Calculations on a (100) slab of CsBe2BS4 in Ima2 with r²SCAN+rVV10 yield a VBM depth below vacuum of 2.98 eV.
Calculations on the (010) surface of AcTaO4 in Cmc21 with r²SCAN+rVV10 yield a VBM depth below vacuum of 6.57 eV.
With r²SCAN+rVV10, we obtain for a (001) slab of Be(OH)2 in P-4m2 a VBM depth below vacuum of 3.72 eV.
Calculations on a (01-11) slab of alpha-Zr2N2S with r²SCAN+rVV10 yield a VBM depth below vacuum of 5.34 eV.
Calculations on a (0001) slab of β-HfNBr with r²SCAN+D4 yield a VBM depth below vacuum of 6.48 eV.
Calculations on the (001) surface of CaYCuBr6 in C2 with r²SCAN+rVV10 yield a VBM depth below vacuum of 5.94 eV.
Calculations on a (0001) slab of HgCl2 in P-3m1 with rev-vdW-DF2 yield a VBM depth below vacuum of 7.74 eV.
Calculations on the (10-11) surface of SrAgBi in P63/mmc with r²SCAN+rVV10 yield a VBM depth below vacuum of 2.92 eV.
Calculations on a (0001) slab of Au3ScO6 in P-3m1 with r²SCAN+rVV10 yield a VBM depth below vacuum of 7.10 eV.
Calculations on a (112) slab of SrS2 in I4/mcm with r²SCAN+rVV10 yield a VBM depth below vacuum of 3.96 eV.
With r²SCAN+rVV10, we obtain for a (0001) slab of TiGe2N4 in P-3m1 a VBM depth below vacuum of 6.42 eV.
Calculations on a (111) slab of CuPO4 in C2/c with r²SCAN+rVV10 yield a VBM depth below vacuum of 8.64 eV.
Calculations on the (110) surface of rutile SnO2 in P42/mnm with r²SCAN+rVV10 yield a VBM depth below vacuum of 7.69 eV. As measured, SnO2 (P42/mnm) has an ionisation energy of 8.6 eV.
Calculations on the (0001) surface of LiTiON in P-3m1 with r²SCAN+rVV10 yield a VBM depth below vacuum of 8.02 eV.
Calculations on the (110) surface of PbSnTe2 in P4/mmm with r²SCAN+rVV10 yield a VBM depth below vacuum of 4.16 eV.
With r²SCAN+rVV10, we obtain for the (110) surface of YAuTe in F-43m a VBM depth below vacuum of 4.64 eV.
Calculations on a (110) slab of B3 BeS with r²SCAN yield a VBM depth below vacuum of 6.74 eV.
With r²SCAN+rVV10, we obtain for the (111) surface of Mg2C in Fm-3m a VBM depth below vacuum of 3.07 eV.
Calculations on the (001) surface of Lu2HfO4I2 in I4/mmm with r²SCAN+D4 yield a VBM depth below vacuum of 6.07 eV.